Calculated properties

- amorphous SiO2 with 4.1 OH per 100 Å² of surface, reaction O-H* + TaCl5 → O-TaCl4* + HCl at a full inhibitor layer of (dimethylamino)trimethylsilane (bound by SiMe3(NMe2) + H* → SiC3H9* + C2H7N; 2.8 per nm²), less one molecule per cell,, surface cell area 1.45 nm²: r2SCAN+rVV10 (remark: not checked against measurements; one patch of a glass that a learned potential made; the slab has a lower form) TS energy relative to separated reactants 0.00 eV, activation barrier relative to the adsorbed state 0.85 eV, TS energy on the inhibited surface relative to that on the uninhibited surface, each at its best site 0.42 eV, E(adsorbed products) − E(separated reactants) -0.52 eV, reaction energy to the fully separated products, referenced to the separated reactants -0.05 eV
- HfSiO4 (space group I41/amd), vacancy of O, charge -3, spin 1/2, about Cs symmetry, nucleus: O with 1 Si at 1.77 Å and 2 Hf at 2.09 to 2.20 Å, 3.76 Å from the atom with the most spin: PBEsol on HSE06 geometries (remark: the state is in doubt) ¹⁷O hyperfine coupling (A_xx + A_yy + A_zz)/3 3.01 MHz, ¹⁷O anisotropic HFCC A_aniso (A∥ = A_iso + 2A_aniso) -1.27 MHz, ¹⁷O quadrupole coupling constant -2.62 MHz, Voronoi spin population of the atom 0.017 electrons
- CH3OH* → CH3O* + H* on Ir(111): harmonic transition-state theory on r2SCAN+rVV10//rev-vdW-DF2 (remark: the same calculation in rev-vdW-DF2 missed its lab check on barriers) log10(k_1/s⁻¹), forward step, T = 200 °C 6.2, log10(k_1/s⁻¹), forward step, T = 300 °C 7.3, log10(k_1/s⁻¹), forward step, T = 400 °C 8.0, log10 of the reverse rate coefficient in s⁻¹ per surface site at 300 °C, for unit coverages of the reacting species 7.3, log10 γ at 300 °C, γ = reaction probability per gas-surface collision -1.7
- H/Si(110) (1 H on each first-layer Si), reaction Si-H* + SiH3Cl → Si-SiH3* + HCl, surface cell area 1.25 nm²: r2SCAN+rVV10 length of the new Si-Si bond in the product 2.35 Å
- ligand substitution [Ru(H2O)6]²⁺ + C2H3O2⁻ ⇄ [Ru(C2H3O2)(H2O)5]⁺ + H2O in aqueous medium, ligand, in any protonation state: acetate: ωB97M-V/C-PCM//B3LYP-D4 with no outer waters (remark: the same calculation in ωB97M-V/SMD missed its lab check) log10 K_assoc at T = 25 °C 13.0
- a-InGaZnO4 (cooled at 3 K/ps) with interstitial O, at a site where it rests at charge 0 as a peroxide ion, with O bonded to Zn at 2.08 Å, Ga at 2.20 Å, Zn at 2.21 Å, and O bonded to Ga at 1.93 Å, In at 2.20 Å: r²SCAN (remark: a learned potential made the glass; not checked against measurements, and a related check on crystals missed; one site in one model) (0/2-) charge transition level above the VBM 0.76 eV
- hexagonal boron nitride, Mg_B, each chemical potential set to the energy per atom of the pure element: HSE (remark: not checked against measurements) formation energy ΔE_f with the Fermi level at the center of the bandgap 5.33 eV, defect charge state q (E_F at midgap) -1 e, energy of formation for net charge +1 with the electron chemical potential at the VBM 5.01 eV, energy of formation for net charge 0 with the electron chemical potential at the VBM 6.09 eV, energy of formation for net charge -1 with the electron chemical potential at the VBM 8.09 eV
- the gas-phase reaction TaHCl4 → TaHCl3 + Cl: a collision-limit estimate on r2SCAN-D4//PBE0-D3(BJ) (remark: not checked against measurements) upper-limit estimate of log10(k_∞ / s⁻¹) at T = 200 °C -26.3, upper-limit estimate of log10(k_∞ / s⁻¹) at T = 300 °C -18.7, upper-limit estimate of log10(k_∞ / s⁻¹) at T = 400 °C -13.3